Simulation summary

adsorbate-free Mo(110), surface Mo atom (bonded to 10 Mo, and to 2 Cl of the adsorbate; 0.1 Å above the adsorbate-free surface's top heavy atom) beside the adsorbed product of the step MoCl3* → MoCl2* + Cl* (earlier: MoCl5 dissociates at its bond to Cl, then the fragment gives Cl to the face), θ = 0.89 nm⁻² by RPBE ΔSCF on r2SCAN+rVV10 geometries (remark: its lab check passed, but had no case like this; the product may have lower forms) → Mo 3d5/2 BE (vs. E_F, one-point calibration to experiment) 227.82 eV, XPS chemical shift of Mo 3d5/2 from the substrate component -0.08 eV